Simulation summary

r2SCAN+rVV10 run on non-crystalline HfSiO₄, reaction Hf-O + HCl → Hf-Cl + H-O of one molecule with one Hf-O bond, at one 1.99 Å bond picked for a low transition state, with the attacked Hf bonded to 5 O, and the leaving O to 1 Si and 1 Hf at an angle of 109° to the bond (remark: a learned potential made the glass; other bonds change too; the attacked bond doesn't fully break) finished: zero-point correction to the reaction energy (from the free gas and the empty glass) = 0.15 eV
rev-vdW-DF2 run on Ag in place of one Rh atom 0.2 Å below the Al/Rh-terminated RhAl(110) surface finished: height of Ag above the clean surface's top atoms = 0.13 Å, displacement of Ag from the lattice site = 0.32 Å, distance from Ag to the nearest Al = 2.68 Å, distance from Ag to the nearest Rh = 2.97 Å, Bader charge of Ag = -0.81 e, largest displacement of a host atom = 0.12 Å
DFT (r2SCAN) run on amorphous 1:2:1 indium-gallium-zinc oxide, O atom (bonded to 1 In, 1 Ga and 2 Zn at 1.98 to 2.42 Å), defect-free, quenched sample 3 (remark: such values missed their lab check; a learned potential made the glass) finished: quadrupole coupling C_Q of ¹⁷O = -2.68 MHz, field-gradient asymmetry η = 0.63
PBE0-D3(BJ) run on gas-phase reaction InCl3(thf) → InCl3 + THF, thf: tetrahydrofuran (remark: this method missed its lab check) finished: bond dissociation enthalpy at 298 K = 104.1 kJ/mol, reaction entropy at 298 K and 1 bar = 152 J/(mol K)
RPBE//PBE0-D3(BJ) run on gas-phase reaction Al(CH2CHCH2)(CH3)2 → AlH(CH3)2 + CH2CCH2 (remark: the same calculation in ωB97M-V missed its lab check on main-group barriers; a bond opens before this saddle, over an unknown barrier) finished: activation enthalpy at 298 K (one step) = 159.7 kJ/mol
DFT (r2SCAN) run on melt-quenched amorphous InGaZnO₄ (quench rate 270 K/ps), O atom (bonded to 1 Ga and 3 Zn; 1.71 Å from the defect) at interstitial H (charge +1; as a hydroxyl; nearest metals Ga at 2.3 Å, Zn at 2.5 Å, Zn at 2.6 Å, Ga at 2.6 Å and Zn at 2.8 Å) (remark: not checked against measurements; a learned potential made the glass; includes a lasting rearrangement of the glass; without the cell's charged background, about 0.2 eV higher per unit of positive charge; with the core hole its sign may differ) finished: initial-state O 1s binding-energy shift (relative to its element's mean in the defect-free film) = 0.03 eV, initial-state O 1s binding-energy shift (relative to the same atom without the defect) = 0.11 eV
LAK + Boltzmann transport run on hexagonal close-packed Ru(101̄1) coated with a thin melt-quenched Al₂O₃ film, layer of 52 atoms per nm², mean of 2 samples, cut with its top layer 0.34 Å above the next, 105 Å² surface cell (remark: the same calculation in r2SCAN missed its lab check; a learned potential made the layer) finished: diffuseness 1 - p of electron scattering (share of drift momentum lost, 0 if specular) = 0.788, added resistivity times thickness per surface of a thick film (averaged over current directions) = 7.09 μΩ cm nm, added resistivity times thickness per surface of a thick film (current along [1-210]) = 7.13 μΩ cm nm, added resistivity times thickness per surface of a thick film (current along [10-1-2]) = 7.04 μΩ cm nm
LAK + Landauer transport run on Si substituting for Mo at the asymmetric 60° grain boundary (-9 3 4)/(-5 -1 20) in C11b MoSi2, lowest arrangement found, 6.63 antisite atoms per nm² (remark: the same calculation in r2SCAN missed its lab check on pure metals' clean boundaries; a lower structure may exist; sensitive to the cell, as the crystal has few channels; may not be converged) finished: specific resistance = 38.5 fΩ m², mean electron reflection probability (incident from the (-9 3 4) grain) = 80.0 %, mean electron reflection probability (incident from the (-5 -1 20) grain) = 82.5 %, Landauer conductance per area = 0.02111 ×10¹⁵ S/m²
harmonic transition-state theory on RPBE//rev-vdW-DF2 run on elementary step CH₃CH₂CH* → CH₃CH₂C* + H* at the Co/Si-terminated (100) surface of CoSi finished: log10 of the forward rate constant in s⁻¹ (200 °C) = 5.4, log10 of the forward rate constant in s⁻¹ (300 °C) = 6.8, log10 of the forward rate constant in s⁻¹ (400 °C) = 7.8, log10 of the backward rate constant in s⁻¹ (300 °C, per site at unit coverages) = 10.8
rev-vdW-DF2 run on the reaction Rh(C2H4)2(Cp)* → Rh(cyclo[CCHCHCHCH])(C2H4)2* + H* on Rh(111) precovered with 10.2 O per nm², 1.57 nm² cell (remark: this method missed its lab check on clean surfaces' barriers; any barrier to entering the layer is left out) finished: energy of the transition state relative to the gas-phase reactant = -0.59 eV
DFT (r2SCAN) run on amorphous 3:2:1 indium-gallium-zinc oxide, O atom (bonded to 2 In and 2 Ga; 2.43 Å from the defect) at interstitial H (charge -1; as H on metal; nearest metals In at 1.9 Å, In at 1.9 Å, Zn at 2.7 Å, In at 3.2 Å and In at 3.3 Å) (remark: such values missed their lab check; a learned potential made the glass; usually not the lowest form at this charge) finished: quadrupole coupling C_Q of ¹⁷O = 3.84 MHz, field-gradient asymmetry η = 0.58
r2SCAN+rVV10//rev-vdW-DF2 run on the reaction CH3CH2OH* → CH3CHOH* + H* on Ir(111) precovered with 11.6 F per nm², 1.03 nm² cell (remark: not checked against measurements) finished: reaction energy (each species adsorbed separately) = -0.12 eV
CCSD(T)//ωB97X-D3(BJ) run on gaseous OCH3, name: methoxy radical (remark: not checked against measurements) finished: vertical ionization energy = 10.87 eV, adiabatic ionization energy (the cation is rearranged) = 7.14 eV, vertical electron affinity = 1.36 eV, anion vertical detachment energy = 1.68 eV
collision theory for hard spheres 5 Å across run on gas-phase reaction Zr(N(CH3)2)4 + SiH3OH → Zr(N(CH3)2)3(OSiH3) + HN(CH3)2, second reactant: a molecular model of a lone silanol, in its smallest model; surface modeled: silica (remark: not checked against measurements; no saddle was found, and the real rate may be far lower; one step's saddle wasn't found in DFT) finished: log10 of an upper bound on the rate constant in cm³ molecule⁻¹ s⁻¹ (100 °C, high-pressure limit) = -9.5, log10 of an upper bound on the rate constant in cm³ molecule⁻¹ s⁻¹ (200 °C, high-pressure limit) = -9.4, log10 of an upper bound on the rate constant in cm³ molecule⁻¹ s⁻¹ (300 °C, high-pressure limit) = -9.4, log10 of an upper bound on the rate constant in cm³ molecule⁻¹ s⁻¹ (400 °C, high-pressure limit) = -9.3
LAK on r2SCAN geometries run on amorphous In-Zn-O with In:Zn = 2:1, In atom (neighbours O at 2.06, 2.12, 2.14 and 2.38 Å; nearest metal Zn at 2.93 Å; 1.84 Å from the defect) with the most spin in its sphere at an O vacancy (charge +1; the missing O was bonded to 3 In; nearest metals In at 1.8 Å, In at 2.3 Å, In at 3.4 Å, In at 3.6 Å and In at 3.7 Å) (remark: not checked against measurements; a learned potential made the glass; it may ionize in a larger cell; the isotropic part lacks core polarization; this form is never the stable one in HSE06) finished: isotropic ¹¹⁵In hyperfine coupling = 3679 MHz, principal ¹¹⁵In hyperfine value (smallest in size) = 3593 MHz, principal ¹¹⁵In hyperfine value (middle in size) = 3602 MHz, principal ¹¹⁵In hyperfine value (largest in size) = 3841 MHz
PBE0-D3(BJ) run on gaseous GaCl(NMe2)2 finished: dipole moment = 2.58 D, HOMO energy = -6.14 eV, calculated HOMO-LUMO gap = 5.68 eV, zero-point energy = 434.5 kJ/mol, standard entropy at 298 K = 458 J/(mol K), harmonic wavenumber of the strongest infrared band = 2981 cm-1
DFT (r2SCAN) run on normally bonded O atom near the interface of amorphous Al₂O₃ on bixbyite In₂O₃(001), 1.2 Å into the amorphous Al2O3 from interface 1, total charge +1, reaction: O-H → H on another O, sought towards the channel's middle (remark: one path at one site in one model; not checked against measurements) finished: forward barrier = 1.17 eV
transition-state theory on ωB97M-V//r2SCAN+rVV10 run on SiOCH, modeled as methylated amorphous SiO₂ with 2.8 Si-CH₃ and 1.4 OH per nm², SiH2I2 adsorbed, 1.45 nm² cell, gas at 10 Pa (remark: not checked against measurements; one patch of a glass that a learned potential made; the slab may have a lower form) finished: log10 of the equilibrium fractional coverage by the intact molecule, ignoring reactions (250 °C) = -7.6
rev-vdW-DF2 run on F-precovered Mo(110) (3.6 F per nm²) with adsorbed MoF₂, 1.12 nm² cell finished: net Bader charge on the adsorbate = -0.72 e, work function change on adsorption = -0.07 eV, highest harmonic wavenumber of the adsorbate = 501 cm-1
DFT (r2SCAN) run on AlSb [F-43m], antiphase boundary on (110), after sliding sideways from the ideal structure, under 2% compressive biaxial strain in the plane (remark: not checked against measurements) finished: fault energy = 475 mJ/m²
r2SCAN+SOC + Boltzmann transport with a constant relaxation time run on Mo2Ni6P3 [Pmmn], r2SCAN structure, axes a < c < b (remark: the same calculation in r2SCAN missed its lab check on Hall coefficients for a constant mean free path) finished: ordinary weak-field Hall coefficient at 295 K (negative if electron-like) (field along a) = -1.15 ×10⁻¹⁰ m³/C, ordinary weak-field Hall coefficient at 295 K (negative if electron-like) (field along b) = 7.71 ×10⁻¹⁰ m³/C, ordinary weak-field Hall coefficient at 295 K (negative if electron-like) (field along c) = 3.60 ×10⁻¹⁰ m³/C, ordinary weak-field Hall coefficient at 295 K (negative if electron-like) (averaged over directions) = 3.39 ×10⁻¹⁰ m³/C
r2SCAN+rVV10 run on clean Al(110) surface after uptake of 6.7 S atoms/nm², reaction S(g) → S(surface), 0.90 nm² cell (remark: this method missed its lab check; a rebuilt layer, which a real surface needn't reach) finished: mean reaction energy (from zero up to this coverage) = -5.17 eV
ωB97M-V//ωB97X-D3(BJ) run on ZrClBr₃⁻(g) → ZrClBr₂(g) + Br⁻(g) (remark: not checked against measurements) finished: dissociation energy at 0 K = 2.72 eV
r2SCAN+rVV10 run on Si₃₂P₄O₇₄ model of phosphosilicate glass with one phosphorus atom per eight silicon atoms, reaction Si-O + HCl → Si-Cl + H-O of one molecule with one Si-O bond, at one 1.62 Å bond picked as typical, with the attacked Si bonded to 4 O, and the leaving O to 2 Si at an angle of 141° to the bond, at the transition state (remark: the glass is a bond-switching model; other bonds change too; the highest of 2 saddles) finished: distance from the attacked Si to the leaving O = 2.33 Å, distance from the attacked Si to the molecule's Cl = 3.63 Å, distance from the molecule's Cl to the transferred H = 1.72 Å, distance from the leaving O to the transferred H = 1.07 Å